First-principles data

[B3LYP-D4/C-PCM] the third transition state in the aqueous cleavage of the Si-O bond of Si(OH)3-OAl(OH)3⁻ (a cluster model of a silicate of Al) by HF2⁻, 3 further explicit waters, etchant at 1 mol/L, associative path; at this point: Si-O breaks (remark: continuum solvation is poor at so high a charge): Si-O distance (bond to the leaving group) = 2.255 Å, magnitude of the imaginary frequency = 144 cm-1